compound  system  theory  remark  result
shorted FeCAP made of (001)-oriented Pca21 Hf0.5Zr0.5O2 and (111)-oriented, titanium-terminated TiN electrodes  8 cation planes thick, ordered alloy, rock-salt TiN strained to fit the film, abrupt single-domain model, polarization counted from cubic fluorite, with Al in place of the metal of the electrode's first plane at its top interface  LDA on r2SCAN+rVV10 geometries  not checked against measurements  up-polarity energy with respect to down polarity 0.19 J/m²
short-circuited W(110)/ZrO2(001)/W(110) capacitor with a polar Pca2_1 film  8 cation planes thick, bcc W strained to fit the film, abrupt single-domain model, polarization counted from cubic fluorite, with 1/2 O added for each outermost cation at its top interface  PBEsol with a finer k-mesh on r2SCAN+rVV10 geometries  not checked against measurements  up-polarity energy with respect to down polarity -0.05 J/m²
a shorted capacitor of tetragonal (P4mm) PbTiO3 (001) between RuO2-ended SrRuO3(001) electrodes  17 cation planes thick, ending in PbO, cubic perovskite SrRuO3 strained to fit the film, abrupt single-domain model, with Ca in place of all the outermost cations at its top interface  r2SCAN+rVV10  not checked against measurements  up-polarity energy with respect to down polarity -0.09 J/m²; top-electrode voltage needed to cancel the built-in energy bias between the two polarities, to first order 0.07 V
a shorted capacitor of wurtzite Al0.67Sc0.33N (0001) between Pt(111) electrodes  8 cation planes thick, ordered alloy with zigzag chains of the rarer cation, fcc Pt strained to fit the film, abrupt single-domain model, with Ga in place of all the outermost cations at its top interface  PBEsol with a finer k-mesh on r2SCAN+rVV10 geometries  not checked against measurements  up-polarity energy with respect to down polarity -0.53 J/m²
short-circuited capacitor of tetragonal P4mm PbTiO3(001) with Ni-terminated NiAl(001) electrodes  16 cation planes thick, ending in TiO2 below and PbO above, CsCl-type NiAl strained to fit the film, abrupt single-domain model  LDA on r2SCAN+rVV10 geometries  not checked against measurements  up-polarity energy with respect to down polarity 0.02 J/m²
short-circuited capacitor of tetragonal P4mm PbZr0.5Ti0.5O3(001) with Ni-terminated NiAl(001) electrodes  16 cation planes thick, ending in (Zr,Ti)O2 below and PbO above, ordered alloy, CsCl-type NiAl strained to fit the film, abrupt single-domain model  PBEsol on r2SCAN+rVV10 geometries  not checked against measurements  up-polarity energy with respect to down polarity -0.60 J/m²
shorted FeCAP made of (001)-oriented Pca21 ZrO2 and (111)-oriented, titanium-terminated TiN electrodes  8 cation planes thick, rock-salt TiN strained to fit the film, abrupt single-domain model, polarization counted from cubic fluorite, with 1 O removed for each outermost cation at its top interface  PBEsol with a finer k-mesh on r2SCAN+rVV10 geometries  not checked against measurements  up-polarity energy with respect to down polarity -0.12 J/m²